atomic H adsorbed on Al/Rh-terminated RhAl(110) precovered with 3.0 PF3 per nm², 1.01 nm² cell / rev-vdW-DF2 / d(H_ads–Rh_surf), shortest: 1.85 Å / d(H_ads–Al_surf), shortest: 1.99 Å